DFT results

HSE06 on r2SCAN+rVV10 geometries run on unsupported (101) nanosheet comprising 4 cationic layers of orthorhombic Pca21-ZrO2, bulk P ∥ c, clean slab (remark: not checked against measurements; the k-mesh can miss a band edge) finished: ionization energy at the positive polar face = 5.96 eV, IE of the P⁻ face = 7.01 eV, P+ surface electron affinity = 1.69 eV, electron affinity χ of the negatively poled surface = 2.74 eV, calculated Eg (counting any surface states) = 4.27 eV
r2SCAN+rVV10 run on vacuum-separated HfO2 (100) slab containing 6 cation layers and constructed from the monoclinic structure (space group P21/c), adsorbate density 3 H2O/27 Å² on each face (remark: the same calculation in HSE06 missed its lab check; some molecules are loosely bound and turn easily; sensitive to the arrangement of H; the k-mesh can miss a band edge) finished: ionization energy (IE) from the bulk VBM to the higher of the two faces' vacuum levels = 7.74 eV, ionisation energy from the bulk band edge (face with the lower vacuum level) = 6.50 eV